## a regular Si-Si bond near the interface of SiO2 on Si(110) (model 2), 1.9 Å into the Si from interface 2, at a site bonded to 1 O + 3 Si, Fermi level at the VBM of Si
DFT-HSE06 results
remark: one site in one model; not checked against measurements
E_f(0) vs. as-built neutral site: 0.00 eV